Calculated properties

Within r2SCAN+rVV10, ordered Mg0.25Cd0.25Zn0.5Se [I-42m, no. 121] (300 K) is found to have a lattice thermal conductivity of 7.0 W/(m K), an isotopically pure lattice thermal conductivity of 7.3 W/(m K), a lattice thermal conductivity in 100 nm grains of 3.5 W/(m K), a lattice thermal diffusivity of 4.4 mm²/s, an isochoric heat capacity of 1.58 MJ/(m³ K) and a heat capacity weighted anharmonic linewidth percent of frequency of 1.1. Cd2ZnTe2Se [Cmc21, no. 36] (300 K) was studied in r2SCAN+rVV10, where its lattice thermal conductivity (a) equals 3.3 W/(m K), its lattice thermal conductivity (b) equals 3.4 W/(m K) and its lattice thermal conductivity (c) equals 3.7 W/(m K). Within r2SCAN+rVV10, ordered Ba3Sb0.5P1.5 [P21/m, no. 11] (600 K) is found to have a lattice thermal conductivity (a) of 0.49 W/(m K), a lattice thermal conductivity (b) of 0.82 W/(m K) and a lattice thermal conductivity (c) of 0.62 W/(m K). Within r2SCAN, Ca2WN3 [P-1, no. 2] (600 K) is found to have a lattice thermal conductivity (a) of 1.5 W/(m K), a lattice thermal conductivity (b) of 1.9 W/(m K) and a lattice thermal conductivity (c) of 1.7 W/(m K).